First-principles data

| Crystal | Space group | System | Method | Remark | Result |
|---|---|---|---|---|---|
| La2 O13 Ti5 | Pba2, no. 32 | - | r2SCAN meta-GGA | - | formation energy from the elements -3.40 eV per atom |
| Ge1 Li2 Se3 | Imm2, no. 44 | bands: hse06, direction: fastest, kelvin: 300, field: 100, length: 50 | ensemble Monte Carlo (on r2SCAN's valleys corrected by HSE06) | with couplings borrowed from higher states | v_drift (electrons, F = 100 kV/cm) 1.09 10⁷ cm/s; average electron energy at 100 kV/cm 0.075 eV; average electron velocity over the first 50 nm at 100 kV/cm 1.06 10⁷ cm/s; electron mobility parallel to the electric field (Monte Carlo) 160 cm2/V·s |